Calculated properties

formula	symmetry	case	functional	result
ordered YSn0.5Ge0.5	C2/m, no. 12	superlattice with a 2 + 2 repeat	DFT-r2SCAN	mean distance from Sn to its 9 nearest neighbours 3.117 Å; mean distance from Ge to its 9 nearest neighbours 3.034 Å
ordered Ba0.75Sr0.25CaSn	Pm, no. 6	-	DFT-r2SCAN	mean distance from Sn to its 9 nearest neighbours 3.529 Å